Formula & Space group & Case & Method & E_vac − EF [eV] & expt. \\
\hline
(101̄0)-oriented molybdenum mononitride surface & P6₃/mmc & 9.8 Å film & DFT (r2SCAN) & 4.8 & MoN (phase not stated): work function 5.33 eV (capacitor top electrode material) \\